Calculated properties

crystal  symmetry  system  functional  remark  result
cubic scandia  Ia-3  palladium on the scandium site (Pd_Sc), at the 8a Wyckoff position with 6 O nearest neighbours, average distance 2.12 Å  DFT (r2SCAN)  the spin is unsure  Pd local moment for q = -1 (PAW sphere) 1.35 μB; Pd local moment for q = -2 (PAW sphere) 0.79 μB
bixbyite lanthana  -  palladium on the lanthanum site (Pd_La), at the 8a Wyckoff position with 6 O nearest neighbours, average distance 2.45 Å  DFT (r2SCAN)  the spin is unsure  Pd local moment for q = 0 (PAW sphere) 0.64 μB; Pd local moment for q = -2 (PAW sphere) 0.63 μB
Al7BN8  Cm  palladium on the aluminum site (Pd_Al), alloy with ordered site occupancy, 4b crystallographic site with 4 adjacent nitrogen atoms, 1.90 Å away on average  DFT (r2SCAN)  the spin is unsure  Pd local moment for q = +2 (PAW sphere) 0.46 μB; Pd local moment for q = 0 (PAW sphere) 0.37 μB; Pd local moment for q = -2 (PAW sphere) 0.46 μB
Si2CN4  Aea2  Pd on C's site  DFT (r2SCAN)  the spin is unsure; this charge state isn't settled  Pd local moment for q = +1 (PAW sphere) 0.48 μB; Pd local moment for q = -1 (PAW sphere) 0.39 μB; Pd local moment for q = -2 (PAW sphere) 0.88 μB; Pd local moment for q = -3 (PAW sphere) 0.64 μB